Calculated properties

| Compound | Space group | Functional | Remark | Orientationally averaged effective hole mass (harmonic average) [m0] |
|---|---|---|---|---|
| beta-quartz GeO2 | P6222 | DFT-PBEsol | doubtful | 3.485 |